Simulation summary

When the transition state for conversion of TaI₅ and H₂O₂ into Ta(OOH)I₄ and HI by homogeneous vapor-phase protonolysis (reaction path with spin multiplicity 1) is calculated with ωB97X-D3(BJ), the length of the Ta-I bond being cleaved is 3.01 Å, the Ta–I Mayer BO (bond being broken) is 0.57, the length of the H-O bond being cleaved is 1.42 Å, the H–O Mayer BO (bond being broken) is 0.24, the length of the developing tantalum–oxygen bond is 2.09 Å and the forming-bond Ta-O Mayer BO is 1.02.
We ran ωB97X-D3(BJ) on the gas-phase protolysis TaBr4I + HI → TaBr3I2 + HBr and found that its Ta-I distance (new bond, first product) is 2.60 Å, its Mayer bond order between the newly bonded Ta and I atoms in the first product is 1.28, its Hirshfeld charge of Ta in the first product is 0.42 e, its r_H–Br (new bond in product 2) is 1.42 Å and its BO_Mayer(H–Br) of the new bond in product 2 is 0.99.
When the ligand-exchange pathway from TaHI₄ + AlH₃ to TaH₂I₃ + AlH₂I in the gas phase is calculated with ωB97X-D3(BJ), the r(Ta–I) of the reacting bond in the first reactant is 2.59 Å, the Mayer bond order of the reacting Ta-I bond in the first reactant is 1.26, the Hirshfeld partial charge on the Ta atom of the first reactant is 0.34 e, the length of the reacting Al–H bond in the second reactant is 1.59 Å, the Mayer bond order of the second reactant's reacting aluminum–hydrogen bond is 0.95 and the Al Hirshfeld charge (reactant 2) is 0.49 e.
When the first-order saddle point on the gas-phase ligand-exchange pathway from TaH₃I₂ + SiH₄ to TaH₄I + SiH₃I (reaction path with spin multiplicity 1) is calculated with ωB97X-D3(BJ), the length of the Ta-I bond being cleaved is 2.80 Å, the Ta–I Mayer BO (bond being broken) is 0.63, the length of the Si-H bond being cleaved is 1.63 Å, the Si–H Mayer BO (bond being broken) is 0.51, the length of the developing tantalum–hydrogen bond is 1.87 Å and the forming-bond Ta-H Mayer BO is 0.40.
When the protonolysis reaction TaF₃I₂(g) + HI(g) → TaF₂I₃(g) + HF(g) is calculated with ωB97X-D3(BJ), the Ta-I distance (new bond, first product) is 2.61 Å, the Mayer bond order between the newly bonded Ta and I atoms in the first product is 1.21, the Hirshfeld charge of Ta in the first product is 0.54 e, the r_H–F (new bond in product 2) is 0.93 Å and the BO_Mayer(H–F) of the new bond in product 2 is 0.97.